Calculated properties

compound	space group	case	method	result
delafossite LaCuO2	R-3m	-1.6% biaxial strain in the (10-10) plane	r2SCAN+D4	energy relative to the unstrained cell 5.787 meV/atom; mean in-plane stress, positive in tension -3.271 GPa
In2GaPBi2	I-4m2	+2.4% shear strain between [001] and [110]	PET-OMAD-S (machine-learned potential)	energy relative to the unstrained cell 1.473 meV/atom; shear stress 0.614 GPa
GeSiO4	Fdd2, #43	uniaxial [001] strain of -1.5%	DFT (r2SCAN)	energy relative to the unstrained cell 0.810 meV/atom; uniaxial stress, positive in tension -1.021 GPa
CdSnAsSb	Cc, #9	uniaxial [001] strain of -2%	optPBE-vdW	energy relative to the unstrained cell 2.174 meV/atom; uniaxial stress, positive in tension -1.009 GPa
MgRuCuZn intermetallic	Pmmm, #47	+1.2% biaxial strain parallel to (001)	PET-MAD-S 1.6 (machine-learned potential)	energy relative to the unstrained cell 2.757 meV/atom; mean in-plane stress, positive in tension 2.631 GPa
Ti4AgAl5 intermetallic	P4/mmm, #123	uniaxial [001] strain of +2.4%	EAM (force field)	energy relative to the unstrained cell 1.096 meV/atom; uniaxial stress, positive in tension 0.792 GPa
LaFCl2	P63/mmc, #194	+1.6% biaxial strain parallel to (0001)	SevenNet-l3i5+D3(BJ) (machine-learned potential)	energy relative to the unstrained cell 5.526 meV/atom; mean in-plane stress, positive in tension 2.245 GPa
Al4NP2Sb	Amm2, #38	sheared by +3% between the [010] and [001] axes	PET-OMat-S (machine-learned potential)	energy relative to the unstrained cell 2.893 meV/atom; shear stress 1.530 GPa
CdI2-type NiO2	-	sheared by +1.12% between the [11-20] and [1-100] axes	r2SCAN+D3(BJ)	energy relative to the unstrained cell 0.568 meV/atom; shear stress 1.661 GPa
Cd6Zn2Se5Te3	P3m1, #156	sheared by +2.25% between the [0001] and [1-100] axes	PET-MAD-S 1.6 (machine-learned potential)	energy relative to the unstrained cell 0.601 meV/atom; shear stress 0.295 GPa
Bi3SbSeTe5	R3m, #160	(0001)-plane biaxial strain: +3%, cell clamped out of plane	r2SCAN+D3(BJ)	energy relative to the unstrained cell 16.40 meV/atom; mean in-plane stress, positive in tension 2.477 GPa
Pb5S2SeTe2	I4mm, #107	+3% biaxial strain parallel to (110)	MACE-MPA-0 (machine-learned potential)	energy relative to the unstrained cell 11.57 meV/atom; mean in-plane stress, positive in tension 1.796 GPa
YCuSTe	P21/c	+1.5% shear strain between [010] and [100]	PET-OMat-S (machine-learned potential)	energy relative to the unstrained cell 0.434 meV/atom; shear stress 0.442 GPa
C4H9N	P21/c, #14	sheared by +6.75% between the [100] and [010] axes	HSE06+D3	energy relative to the unstrained cell 0.663 meV/atom; shear stress 0.376 GPa
RbYO2	R-3m	+3.38% shear strain between [11-20] and [1-100]	SevenNet-0 (machine-learned potential)	energy relative to the unstrained cell 3.433 meV/atom; shear stress 1.849 GPa
Cu2AuGaSe4 (copper gold gallium selenide)	I-42m, #121	(100)-plane biaxial strain: +2%, cell clamped out of plane	DFT-PBEsol	energy relative to the unstrained cell 7.808 meV/atom; mean in-plane stress, positive in tension 2.784 GPa